{"compound": "VFe5CoPd", "space_group": "P4/mmm", "system": "(0 0 1) facet", "method": "DFT-r2SCAN", "specific surface energy [J/m²]": 2.05}
{"compound": "Cs3Zn3As2P", "space_group": "Cmcm", "system": "(3 0 2) facet", "method": "DFT-r2SCAN", "specific surface energy [J/m²]": 0.34}
{"compound": "MgNiGa2", "space_group": "Cmcm", "system": "(1 3 0) facet, no spin", "method": "r²SCAN+rVV10", "specific surface energy [J/m²]": 1.29}
{"compound": "ZnGa7Al7PbAs16", "space_group": "C2", "system": "(2 2 -1) facet", "method": "DFT-r2SCAN", "specific surface energy [J/m²]": 0.76}
{"compound": "Hf12C8As5", "space_group": "P-6m2", "system": "(0001) facet", "method": "DFT-r2SCAN", "specific surface energy [J/m²]": 0.29}
{"compound": "GaGeTe", "space_group": "R-3m", "system": "(0001) surface", "method": "r²SCAN+D4", "specific surface energy [J/m²]": 0.11}
{"compound": "ScNiPd4Pt8", "space_group": "P-1", "system": "(1 2 -1) facet", "method": "DFT-r2SCAN", "specific surface energy [J/m²]": 1.62}
{"compound": "Ta2FeOsAl2", "space_group": "Cmcm", "system": "(0 1 0) facet", "method": "DFT-r2SCAN", "specific surface energy [J/m²]": 2.63}